DFT results

ZrN, slab model of the (10-10) surface, about 8 Å thick, with W for the outermost Zr by PBE → work function φ 4.06 eV
AlCuAsI (#160), two-dimensional (2D) nanosheet, 1 layer by PBE+D4 (remark: doubtful) → work function φ 4.15 eV